formula  space group  case  functional  remark  result
amorphous InGaZnO4 cooled from the melt at 270 K/ps  -  O atom (bonded to 1 In, 1 Ga and 1 Zn; 2.66 Å from the defect) at interstitial H (charge +1; as a hydroxyl; nearest metals Zn at 2.3 Å, In at 2.5 Å, Zn at 2.8 Å, In at 2.9 Å and Zn at 3.1 Å)  HSE06 on r2SCAN geometries  such values missed their lab check; a learned potential made the glass  C_Q (e²qQ/h) of ¹⁷O 5.64 MHz
bare Mo(110)  -  MoOF4 adsorbed on a full inhibitor layer of bis(dimethylamino)dimethylsilane (bound by SiMe2(NMe2)2 → SiC6H17N2* + ½ H2; 2.0 per nm²), less one molecule per cell,, 1.54 nm² cell  transition-state theory on rev-vdW-DF2//r2SCAN+rVV10  not checked against measurements; with estimated vibrations  activation energy of non-dissociative desorption at 400 °C (Arrhenius) 3.77 eV; base-10 logarithm of the rate constant for desorption of the intact molecule in s⁻¹ at 250 °C -19.2; base-10 logarithm of the rate constant for desorption of the intact molecule in s⁻¹ at 400 °C -11.0; base-10 logarithm of the rate constant for desorption of the intact molecule in s⁻¹ at 550 °C -5.9
amorphous SiO2 (densified) containing one interstitial Zn atom  -  q = +2, midgap Fermi level, mean over the most stable site in each supercell  DFT (r2SCAN)  not checked against measurements; the glass is a bond-switching model  solution energy referenced to bulk Zn 2.46 eV; formation energy with μ_Zn set to the energy of an isolated Zn atom 0.99 eV
lanthanum and phosphorus co-doped Hf0.5Zr0.5O2, monoclinic P21/c polymorph, 6.25% and 6.25% of cation sites respectively  -  stress-free, Hf14Zr14La2P2O64 SQS supercell, one configuration  r2SCAN+rVV10  -  one third of the trace of the static dielectric tensor at fixed strain 19.5; ε_min^S (static, smallest principal value) 16.4; intermediate principal static dielectric constant (strain-clamped) 18.6; highest principal component of the static clamped-strain permittivity 23.7
elemental silicon-I  -  As-vacancy complex, ground-state structure at each charge state q  HSEsol  -  V_rel (q = 0) -16.9 Å³; lowest (most negative or least positive) strain derivative of the formation energy among defect orientations, (001) biaxial tension, q = 0 74 meV/%; maximum dE_f/dε over defect orientations for biaxial tensile strain in the (001) plane, charge state 0 245 meV/%; dE_f/dε for uniaxial stress ∥ [110] (ε > 0 in tension, q = 0, min. over orientations) 4 meV/%; strain derivative of the defect formation energy for uniaxial stress along [110] (tensile strain positive), charge state 0, maximum over defect orientations 224 meV/%
aluminium nitride  P63mc  knocked-on aluminum atom, wurtzite phase, primary knock-on atom with 4 N nearest neighbors, 192-atom simulation cell, T = 0 K, initial velocity along [-0.51 0.89 -0.38 -1], 42° from the vector to a nearest neighbor, aimed 0.5 Å wide of the N atom 4.3 Å ahead, one 51.4 eV recoil event  r2SCAN molecular dynamics  -  time of maximum E_pot 69.0 fs; distance between the recoiling atom and its original site at the time of maximum PE 4.86 Å; closest approach between any two aluminum atoms in the cell 1.66 Å; shortest Al-N interatomic distance in the supercell during the trajectory 1.41 Å; closest approach between any two nitrogen atoms in the cell 2.38 Å
[Bi(HO2)(OH)(H2O)3]⁺(aq)  -  roughly square pyramidal, singlet, ligand bound by 1 O, protonated at O; ligand, in any protonation state: peroxide  ωB97M-V/SMD//B3LYP-D4 with no outer waters  -  IAO net charge q(Bi) 1.78 e; IAO fragment charge of the HO2 ligand -0.62 e; net IAO charge on coordinated hydroxide -0.54 e; mean IAO partial charge on the H₂O ligands 0.13 e; q_IAO(most positive H) 0.434 e
gaseous AlH2(NH3)⁺  -  singlet, cation of: amminedihydridoaluminium  ωB97X-D3(BJ)  -  Al–H interatomic distance (central atom to ligand) 1.554 Å; distance between Al and N 1.994 Å; bond angle ∠(H–Al–H) 142 °; ∠H–Al–N 109 °
gas-phase reaction BH3(py) → BH3 + pyridine  -  py: pyridine  PBE0-D3(BJ)  -  reactant B-N distance to the leaving group 1.596 Å; total Wiberg-Mayer bond order to the leaving ligand 0.77; relaxed force constant of the cleaved bond, before cleavage 226 N/m; net Bader charge on the leaving group in the reactant 0.02 e; electronic dissociation energy to unrelaxed fragments 230 kJ/mol
AlNaGe  P4/nmm  r2SCAN-relaxed structure  HSE06 + Boltzmann transport with a constant mean free path  the same calculation in r2SCAN missed its lab check; so anisotropic that a polycrystal's value can lie far from the mean  low-field ordinary Hall constant at 295 K for a field applied along the a direction (positive if hole-like) 329 ×10⁻¹⁰ m³/C; normal Hall coefficient at 295 K in a weak magnetic field parallel to c (negative for n-type conduction) -12.9 ×10⁻¹⁰ m³/C; ordinary Hall effect (OHE) coefficient averaged over orientations at 295 K (weak field, negative for electrons) 215 ×10⁻¹⁰ m³/C
monoclinic hafnium dioxide  -  complex of Sn substituting for Hf and N at an interstitial site, charge -1, on the O site with 3 Hf at 2.04 to 2.14 Å, atom: O with 2 Hf at 2.01 to 2.06 Å and 1 Sn at 2.19 Å, 2.2 Å from the defect  DFT (r2SCAN)  -  ground-state Bader charge of O -1.30 e; change in O Bader charge relative to the perfect crystal -0.01 e
CH3O overlayer on Ir(211)  -  supercell area of 1.09 nm²  rev-vdW-DF2  -  surface work function at 5.5 adsorbates/nm² 3.83 eV; average QTAIM (Bader) charge per adsorbate at 5.5 nm⁻² -0.42 e; surface work function at 7.3 adsorbates/nm² 3.82 eV; average QTAIM (Bader) charge per adsorbate at 7.3 nm⁻² -0.42 e; surface work function at 8.2 adsorbates/nm² 3.82 eV; average QTAIM (Bader) charge per adsorbate at 8.2 nm⁻² -0.42 e